Calculated properties

Calculations on Ba2Mn4As2Se3 (I-4m2) with r2SCAN+rVV10 yield a largest atom-resolved magnetic moment of 4.25 Bohr magnetons, a saturation magnetic polarisation J_s of 0.00 T and an energy gain of the FM state over the most stable alternative spin configuration of -283 meV per magnetic atom.
With DFT-HSE06, we obtain for NaMnMoN3 (Cc) a largest atom-resolved magnetic moment of 3.93 Bohr magnetons, a saturation magnetic polarisation J_s of 0.00 T and an energy gain of the FM state over the most stable alternative spin configuration of -64 meV per magnetic atom.